r2SCAN+rVV10 run on Rb2Tl2S3 (C2/m) finished: V/N = 34.2 A^3/atom
r2SCAN+rVV10 run on C16H18ClNO3 (P21, no. 4) finished: V/N = 9.3 A^3/atom
r2SCAN+U run on BaCuFeF7 (C2) finished: Ba 5p electron count per atom (filled states) = 6.0, band center ε_5p − E_VBM of occupied Ba states = -9.72 eV, Cu 3d electron count per atom (filled states) = 9.1, band center ε_3d − E_VBM of occupied Cu states = -2.80 eV, Fe 3d electron count per atom (filled states) = 5.5, band center ε_3d − E_VBM of occupied Fe states = -5.83 eV
r2SCAN run on V3Sn (Cmcm, no. 63) finished: average Bader volume of V = 12.8 Å³, average Bader volume of Sn = 23.4 Å³
r2SCAN run on HfNiPt6 (P4/mmm, no. 123) finished: Hf 5d contribution to N(EF) in states per eV per Hf atom = 0.31, Ni 3d contribution to N(EF) in states per eV per Ni atom = 1.55, Pt 5d contribution to N(EF) in states per eV per Pt atom = 0.88
r2SCAN run on CeRhAsN (P4/nmm) finished: ε2 at 0.5 eV excluding the intraband (Drude) term = 18, ε2 at 0.75 eV excluding the intraband (Drude) term = 16, ε2 at 1 eV excluding the intraband (Drude) term = 13, ε2 at 1.25 eV excluding the intraband (Drude) term = 17, ε2 at 1.5 eV excluding the intraband (Drude) term = 18, ε2 at 2 eV excluding the intraband (Drude) term = 18
r2SCAN+U+rVV10 run on CdCl2-type nickelous iodide finished: electron band mass = 2.00 m0
r2SCAN+U+rVV10 shifted to the HSE06 gap run on FeThBr6 (C2/c) finished: direct absorption edge (α = 1 μm⁻¹) = 4.20 eV, computed blueshift of the absorption onset from the bandgap = 0.55 eV, direct absorption edge (α = 10 μm⁻¹) = 4.61 eV, 589 nm absorption coefficient due to k-conserving transitions = 0.00 per μm, ideal solar cell efficiency η (thickness L = 0.5 μm, direct absorption) = 0.1 %
r2SCAN run on IrCuZn4 (Cmcm, no. 63) finished: V/N = 13.2 A^3/atom
r2SCAN run on Sr5Ni2Zn5 (C2/m, no. 12) finished: Sr 4d contribution to N(EF) in states per eV per Sr atom = 0.78, Ni 3d contribution to N(EF) in states per eV per Ni atom = 0.42, Zn 3d contribution to N(EF) in states per eV per Zn atom = 0.006
r2SCAN+rVV10 run on K2LiBaBr5 (Cmc21, no. 36) finished: me* along a = 0.54 m0, me*[001] = 0.64 m0, b-axis electron effective mass = 1.3 m0
r2SCAN+U run on SrLaCrSnO6 (Pc, no. 7) finished: elastic stiffness C11 = 295 GPa, elastic stiffness C12 = 124 GPa, elastic stiffness C13 = 130 GPa, elastic stiffness C22 = 270 GPa, elastic stiffness C23 = 98.0 GPa, elastic stiffness C33 = 294 GPa